First-principles data

Calculations on Pd$_2$Ga$_3$ [P-3m1, no. 164] with r2SCAN meta-GGA yield a plasma frequency of 5.50 eV, a rms Fermi velocity of 8.08 ×10⁵ m/s, a resistivity times mean free path of 14.8 ×10⁻¹⁶ Ω m², a lowest plasma frequency of 4.54 eV, a highest plasma frequency of 5.92 eV and a resistivity times mean free path along best axis of 13.1 ×10⁻¹⁶ Ω m².